Compound, System, Method, Remark, Thermochemical threshold energy at 0 K [eV]
the gas-phase dissociative electron attachment e⁻ + SnHCl3 → SnHCl2 + Cl⁻, -, CCSD(T)//ωB97X-D3(BJ), not checked against measurements, 0.24
the gas-phase dissociative electron attachment e⁻ + Si2H3 → SiH2⁻ + SiH, parent molecule: disilenyl radical, CCSD(T)//ωB97X-D3(BJ), not checked against measurements, 1.30
electron ionization of gaseous GeI with loss of a neutral iodine atom to leave Ge⁺ + 2e⁻, -, PBE0-D3(BJ)//ωB97X-D3(BJ), not checked against measurements, 10.80
GaH⁻ + H dissociation channel of electron attachment to an isolated GaH2 molecule, -, r2SCAN-D4//ωB97X-D3(BJ), not checked against measurements, 1.54
"dissociative electron ionisation of an isolated InOI molecule giving neutral InO, I⁺ and 2 outgoing electrons", -, r2SCAN-D4//ωB97X-D3(BJ), not checked against measurements, 12.70
SnBr3⁻ + I dissociation channel of electron attachment to an isolated SnBr3I molecule, -, r2SCAN-D4//ωB97X-D3(BJ), not checked against measurements, -1.65
gas-phase ion-pair formation e⁻ + GeMe(SiH3) → GeMe⁺ + SiH3⁻ + e⁻, -, r2SCAN-D4//ωB97X-D3(BJ), not checked against measurements, 8.12
the gas-phase dissociative electron attachment e⁻ + SiH3(CH2Ph) → SiH3⁻ + CH2Ph, -, B2GP-PLYP-D3(BJ)//ωB97X-D3(BJ), not checked against measurements; spin-contaminated, 2.06
dissociative electron attachment to gas-phase SiH2ClI yielding H⁻ and SiHClI, -, PBE0-D3(BJ)//ωB97X-D3(BJ), not checked against measurements, 2.99
gas-phase dissociative electron attachment e⁻ + SnMe3(acac) → SnMe2(acac) + CH3⁻, acac: acetylacetonato, PBE0-D3(BJ)//ωB97X-D3(BJ), not checked against measurements, 2.78
gas-phase dissociative ionization e⁻ + PdCp(OH) → PdCp⁺ + OH + 2 e⁻, -, PBE0-D3(BJ)//ωB97X-D3(BJ), not checked against measurements; a ground state's spin is unsure, 9.53
gas-phase ion-pair formation e⁻ + HfCl4(thf) → HfCl4⁻ + THF⁺ + e⁻, thf: tetrahydrofuran, r2SCAN-D4//ωB97X-D3(BJ), not checked against measurements, 8.72
CF3C⁻ + O dissociation channel of electron attachment to an isolated CF3CO molecule, parent molecule: trifluoroacetyl radical, CCSD(T)//ωB97X-D3(BJ), not checked against measurements, 5.48
gas-phase dissociative electron attachment e⁻ + RuMe(CO) → Ru(CO)⁻ + CH3, -, B2GP-PLYP-D3(BJ)//ωB97X-D3(BJ), not checked against measurements; spin-contaminated, 1.25
gas-phase dissociative electron attachment e⁻ + ScCl2(OMe) → ScCl2⁻ + OCH3, -, B2GP-PLYP-D3(BJ)//ωB97X-D3(BJ), not checked against measurements, 3.68
gas-phase dissociative ionization e⁻ + NMe → N + CH3⁺ + 2 e⁻, -, r2SCAN-D4//ωB97X-D3(BJ), not checked against measurements, 13.29